r2SCAN meta-GGA run on Ca2YInO (P4/mmm, tetragonal) (remark: metallic, and in good metals electrons carry most of the heat) finished: B/G = 1.24, speed of sound (longitudinal) = 5.57 km/s, shear wave velocity = 3.47 km/s, average speed of sound = 3.82 km/s, Debye temperature = 405 K, minimum phonon thermal conductivity = 0.88 W/m-K